{"formula": "am-InGaZnO4 with a surface OH concentration of 6.9 per nm²", "case": "N atom (in C10H31N5Ta; bonded to 2 C and Ta; one of 3 alike) of reacted Ta(NMe2)5 (turned into C10H31N5Ta (with H from the slab, on Ga and O)), surface coverage 0.86 nm⁻²", "xc": "HSE06 ΔSCF on r2SCAN+rVV10 geometries", "remark": "its lab check passed, but had no case like this; one small patch, and a learned potential made the glass; the surface is metastable, as it has a lower form; other products may be lower", "core-level N 1s binding energy (from the vacuum level of the adsorbate-free surface, calibrated to one measured line) [eV]": 403.04}
{"formula": "α-cristobalite SiO2(101) surface with 4.9 single silanol groups per nm²", "case": "N atom (in C9H16HfN2; bonded to 2 C and Hf; accepting an H bond from O) of the adsorbed product of the step O-Hf(C5H5)(NMe2)2* + H → O-Hf(C5H5)(NMe2)(NMeCH2)* + H2 (earlier: HfCp(NMe2)3 binds at O-H and loses NMe2 as HNMe2), surface coverage 0.61 nm⁻²", "xc": "PBEsol ΔSCF on r2SCAN+rVV10 geometries", "remark": "its lab check passed, but had no case like this; the product may have lower forms", "core-level N 1s binding energy (from the vacuum level of the adsorbate-free surface, calibrated to one measured line) [eV]": 403.68}
{"formula": "bare Ru(0001)", "case": "N atom (bonded to 2 H and C, and to Ru of the surface) of intact adsorbed BuNH2, coverage 0.99 per nm²", "xc": "PBEsol ΔSCF on r2SCAN+rVV10 geometries", "remark": "its lab check passed, but had no case like this", "core-level N 1s binding energy (from the Fermi level, calibrated to one measured line) [eV]": 399.71}
{"formula": "AlN(10-10), with one NH2 on each top Al and one H on each top N", "case": "surface N atom (bonded to H and 3 Al; donating an H bond to N; 1.8 Å below the surface's top heavy atom; one of 6 alike)", "xc": "PBEsol ΔSCF on r2SCAN+rVV10 geometries", "remark": "its lab check passed, but had no case like this", "core-level N 1s binding energy (from the vacuum level, calibrated to one measured line) [eV]": 401.85, "core-level N 1s binding-energy shift (relative to the substrate's own line) [eV]": 0.90}
{"formula": "bare NiSi(010), in the setting Pnma, whose b is the shortest axis", "case": "N atom (bonded to 3 H, and to Si of the surface) of intact adsorbed NH3, coverage 0.89 per nm²", "xc": "RPBE ΔSCF on r2SCAN+rVV10 geometries", "remark": "its lab check passed, but had no case like this; the thin slab distorts; the surface is metastable, as it has a lower form", "core-level N 1s binding energy (from the Fermi level, calibrated to one measured line) [eV]": 401.13}
{"formula": "bare RuAl(110)", "case": "N atom (bonded to 2 C and Al, and to Ru of the surface; one of 2 alike) of intact adsorbed Al(NMe2)3, coverage 1.00 per nm²", "xc": "RPBE ΔSCF on r2SCAN+rVV10 geometries", "remark": "its lab check passed, but had no case like this", "core-level N 1s binding energy (from the Fermi level, calibrated to one measured line) [eV]": 398.60}
{"formula": "hydroxylated m-HfO2(-111) with terminal and bridging OH coverages of 2.3 and 2.3 nm⁻²", "case": "N atom (in C12H30HfN3; bonded to 2 C and Hf) of the adsorbed product of the step O-H* + Hf(NEt2)4 → O-Hf(NEt2)3* + HNEt2, surface coverage 0.76 nm⁻²", "xc": "PBEsol ΔSCF on r2SCAN+rVV10 geometries", "remark": "its lab check passed, but had no case like this; the product may have lower forms", "core-level N 1s binding energy (from the vacuum level of the adsorbate-free surface, calibrated to one measured line) [eV]": 402.57}
{"formula": "bare TiN (100) substrate", "case": "N atom (in C2H6N; bonded to 2 C, and to Ti of the surface) of the adsorbed product of the step SiMe3(NMe2) → SiMe3* + NMe2*, surface coverage 0.86 nm⁻²", "xc": "RPBE ΔSCF on r2SCAN+rVV10 geometries", "remark": "its lab check passed, but had no case like this; the product may have lower forms; the hole is probably overscreened in this small cell", "core-level N 1s binding energy (from the Fermi level, calibrated to one measured line) [eV]": 397.94, "core-level N 1s binding-energy shift (relative to the substrate's own line) [eV]": 0.72}
{"formula": "bare W(110)", "case": "N atom (in C2H6N; bonded to 2 C, and to 2 W of the surface) of the adsorbed product of the step Hf(NMe2)4 → Hf(NMe2)3* + NMe2*, coverage 0.88 per nm²", "xc": "RPBE ΔSCF on r2SCAN+rVV10 geometries", "remark": "its lab check passed, but had no case like this; the product may have lower forms", "core-level N 1s binding energy (from the Fermi level, calibrated to one measured line) [eV]": 398.68}
{"formula": "hydroxyl-terminated α-Al2O3(0001) at a bridging OH coverage of 15.3 nm⁻²", "case": "N atom (in NH2; bonded to 2 H, and to O of the surface; accepting an H bond from O) of reacted NH (turned into NH2 (with H from the slab, on O)), surface coverage 0.73 nm⁻²", "xc": "r2SCAN ΔSCF on r2SCAN+rVV10 geometries", "remark": "other products may be lower", "core-level N 1s binding energy (from the vacuum level of the adsorbate-free surface, calibrated to one measured line) [eV]": 404.53}
{"formula": "β-Si3N4 (0001) with surface densities of 6.0 nm⁻² for NH2 and 6.0 nm⁻² for NH", "case": "surface N atom (bonded to Si, and to W of the adsorbate; accepting an H bond from N; 0.1 Å below the adsorbate-free surface's top heavy atom) beside the adsorbed product of the step N-H* + WF6 → N-WF5* + HF, surface coverage 0.67 nm⁻²", "xc": "PBEsol ΔSCF on r2SCAN+rVV10 geometries", "remark": "its lab check passed, but had no case like this; the product may have lower forms", "core-level N 1s binding energy (from the vacuum level of the adsorbate-free surface, calibrated to one measured line) [eV]": 400.52, "core-level N 1s binding-energy shift (relative to the substrate's own line) [eV]": -0.03}
{"formula": "clean (110) surface of molybdenum", "case": "N atom (in C2H6N; bonded to 2 C, and to 2 Mo of the surface) of the adsorbed product of the step SiMe3* → SiMe2* + Me* (earlier: SiMe3(NMe2) dissociates at its bond to NMe2), surface coverage 0.89 nm⁻²", "xc": "RPBE ΔSCF on r2SCAN+rVV10 geometries", "remark": "its lab check passed, but had no case like this; the product may have lower forms", "core-level N 1s binding energy (from the Fermi level, calibrated to one measured line) [eV]": 398.50}
{"formula": "p(2×2)-O/Ir(111) (0.25 ML, fcc hollow)", "case": "N atom (bonded to H and 2 C, and to Ir of the surface) of intact adsorbed HNMe2, surface coverage 0.98 nm⁻²", "xc": "PBEsol ΔSCF on r2SCAN+rVV10 geometries", "remark": "its lab check passed, but had no case like this", "core-level N 1s binding energy (from the Fermi level, calibrated to one measured line) [eV]": 399.93}
{"formula": "TiN(001)/m-HfO2(010)/TiN(001) (+3.7 O/nm²)", "case": "N atom (bonded to 4 Ti at 1.94 to 2.32 Å and 1 La at 2.34 Å; bonded to the added La; in the electrode's outer plane) at La on Ti's site (0.5 Å outside the electrode's outer plane) in a stack", "xc": "PBEsol ΔSCF on r2SCAN geometries", "remark": "atoms' shifts narrowly missed their lab check; one small model of the interface", "core-level N 1s binding energy (from the Fermi level, calibrated to one measured line) [eV]": 396.33, "core-level N 1s binding-energy shift (relative to the mean line inside the electrode without the defect) [eV]": -1.05, "initial-state part of the N 1s shift (relative to the mean line inside the electrode without the defect) [eV]": -1.04, "final-state (screening) part of the N 1s shift (relative to the mean line inside the electrode without the defect) [eV]": -0.01}
{"formula": "clean (111) surface of copper", "case": "N atom (bonded to O, and to 3 Cu of the surface) of intact adsorbed NO, surface coverage 1.14 nm⁻²", "xc": "r2SCAN ΔSCF on r2SCAN+rVV10 geometries", "core-level N 1s binding energy (from the Fermi level, calibrated to one measured line) [eV]": 399.27}
{"formula": "4H-SiC(0001) surface functionalized with one OH at each top-layer Si site", "case": "N atom (in C8H25HfN4; bonded to 2 C and Hf) of reacted Hf(NMe2)4 (turned into C8H25HfN4 (with H from the slab, on O)), surface coverage 1.02 nm⁻²", "xc": "r2SCAN ΔSCF on r2SCAN+rVV10 geometries", "remark": "its lab check passed, but had no case like this; an idealized termination; other products may be lower", "core-level N 1s binding energy (from the vacuum level of the adsorbate-free surface, calibrated to one measured line) [eV]": 402.29}
{"formula": "bare Si(100), with buckled dimers (p(2×2))", "case": "N atom (in C6H16NSi; bonded to 2 C and Si, and to Si of the surface) of reacted SiH3(NiPr2) (split into C6H16NSi (on Si) and H (on Si)), coverage 0.85 per nm²", "xc": "HSE06 ΔSCF on r2SCAN+rVV10 geometries", "remark": "its lab check passed, but had no case like this; other products may be lower", "core-level N 1s binding energy (from the vacuum level of the adsorbate-free surface, calibrated to one measured line) [eV]": 405.11}
{"formula": "bare GaAs (110) substrate", "case": "N atom (bonded to 2 C, and to Ga of the surface) of intact adsorbed pyridine, surface coverage 0.74 nm⁻²", "xc": "r2SCAN ΔSCF on r2SCAN+rVV10 geometries", "remark": "its lab check passed, but had no case like this; less sure, as electrons probably drifted into a level that the hole pulls down", "core-level N 1s binding energy (from the vacuum level of the adsorbate-free surface, calibrated to one measured line) [eV]": 404.81}
{"formula": "clean Si-Co-Si trilayer-terminated CoSi2(111)", "case": "N atom (in C6H18N3Si; bonded to 2 C and Si) of reacted SiH(NMe2)3 (split into C6H18N3Si (on Co and Si) and H (on Co)), surface coverage 0.91 nm⁻²", "xc": "RPBE ΔSCF on r2SCAN+rVV10 geometries", "remark": "its lab check passed, but had no case like this; other products may be lower; the hole is probably overscreened in this small cell", "core-level N 1s binding energy (from the Fermi level, calibrated to one measured line) [eV]": 398.98}
{"formula": "anatase TiO2(001) hydroxylated to 4.7 terminal OH groups/nm²", "case": "N atom (in C4H12N, which has no bond to the surface; bonded to 3 H and C; donating 2 H bonds to O) of reacted BuNH2 (turned into C4H12N (with H from the slab, with no bond to the surface)), surface coverage 0.78 nm⁻²", "xc": "r2SCAN ΔSCF on r2SCAN+rVV10 geometries", "remark": "the real surface's full reconstruction is left out; other products may be lower", "core-level N 1s binding energy (from the vacuum level of the adsorbate-free surface, calibrated to one measured line) [eV]": 407.24}
{"formula": "bare NiAl(110)", "case": "N atom (bonded to 2 C and Hf; one of 2 alike) of intact adsorbed HfCp(NMe2)3, coverage 1.08 per nm²", "xc": "PBEsol ΔSCF on r2SCAN+rVV10 geometries", "remark": "its lab check passed, but had no case like this; the hole is probably overscreened in this small cell; a charge-transfer final state, so the main line may lie higher", "core-level N 1s binding energy (from the Fermi level, calibrated to one measured line) [eV]": 399.17}
{"formula": "gaseous 1,1-dimethylhydrazine (Me2NNH2)", "case": "N atom (bonded to N and 2 C), free molecule", "xc": "PBEsol ΔSCF on r2SCAN+rVV10 geometries", "core-level N 1s binding energy (from the vacuum level, calibrated to one measured line) [eV]": 405.72, "core-level N 1s binding-energy shift (relative to N bonded to 3 H in gaseous NH3) [eV]": 0.20}
{"formula": "bare MgO (100) substrate", "case": "N atom (bonded to 2 C and Hf, and to Mg of the surface; N-C 1.46 Å, N-Hf 2.07 Å, N-surface Mg 2.42 Å) of intact adsorbed Hf(NMe2)4, surface coverage 0.71 nm⁻²", "xc": "r2SCAN ΔSCF on r2SCAN+rVV10 geometries", "remark": "its lab check passed, but had no case like this", "core-level N 1s binding energy (from the vacuum level of the adsorbate-free surface, calibrated to one measured line) [eV]": 402.79}
{"formula": "clean (100) facet of the cubic polymorph of TaN (distorted structure)", "case": "N atom (bonded to N, and to Ta of the surface) of intact adsorbed N2O, surface coverage 0.65 nm⁻²", "xc": "PBEsol ΔSCF on r2SCAN+rVV10 geometries", "remark": "its lab check passed, but had no case like this; the thin slab distorts; the surface is metastable, as it has a lower form; the slab is probably too thin, so it may be 0.4 eV off; at best metastable, as a reacted form is lower", "core-level N 1s binding energy (from the Fermi level, calibrated to one measured line) [eV]": 397.36, "core-level N 1s binding-energy shift (relative to the substrate's own line) [eV]": -1.27}